DFT results

PbSnO3 (R-3) was studied in r2SCAN meta-GGA, where its mean high-frequency relative permittivity equals 4.204, its static refractive index n(0) averaged over directions equals 2.050 and its optical birefringence (extraordinary minus ordinary) equals -0.097. tetragonal FrRb3Se2 (#115) was studied in r2SCAN meta-GGA, where its mean high-frequency relative permittivity equals 3.241 and its static refractive index n(0) averaged over directions equals 1.800. Within GGA-PBEsol, orthorhombic Cs2SiAsP (#46) is found to have a mean high-frequency relative permittivity of 6.111 and a static refractive index n(0) averaged over directions of 2.472. Within GGA-PBEsol, rhombohedral Ag3SbTe3 (#161) (remark: doubtful) is found to have a mean high-frequency relative permittivity of 19.45 and a static refractive index n(0) averaged over directions of 4.410. In the lab, unstrained BeTe (F-43m) shows a refractive index of 2.65 (at 589 nm). In the lab, unstrained BeTe (zinc blende, F-43m) shows an electronic permittivity of 7 (298 K, infrared reflection). BeTe (P42/mnm) (+1% uniaxial strain along [110]) was studied in AM05, where its mean high-frequency relative permittivity equals 7.027 and its static refractive index n(0) averaged over directions equals 2.651. monoclinic Rb2AuCuSe2 (#12) (+2% [100] uniaxial strain, lateral dimensions fixed) was studied in r2SCAN+D3(BJ), where its mean high-frequency relative permittivity equals 4.373 and its static refractive index n(0) averaged over directions equals 2.091. monoclinic ordered Cd0.5Zn0.5Sn0.5Ge0.5O2 (#6) (applied [010]–[001] shear of +4.5%) was studied in r2SCAN+D3(BJ) (remark: doubtful), where its mean high-frequency relative permittivity equals 8.303 and its static refractive index n(0) averaged over directions equals 2.881. BaCa2PSb (P4mm) was studied in r2SCAN meta-GGA, where its mean high-frequency relative permittivity equals 6.195 and its static refractive index n(0) averaged over directions equals 2.489.